DFT results

Q: What does MS-B86bl give for NbMoN [P4/nmm]?
A: The volume per atom is 12.4 Å3/atom.